DFT results

formula, system, method, remark, transition level above valence band of In0.5Ga0.5As (0/-1) [eV]
"As dangling bond (backed by one Al, one Ga and one In) near the interface of Al2O3 on As-terminated In0.5Ga0.5As(001)", "interface 2: In0.5Ga0.5As(001)/Al2O3, lower In0.5Ga0.5As face, As termination, 0.8 Å into In0.5Ga0.5As", TASK, one site in one model; one charge is only metastable; the carrier is trapped on other atoms nearby; the same calculation in HSE06 failed its lab check on Si and SiC, -0.15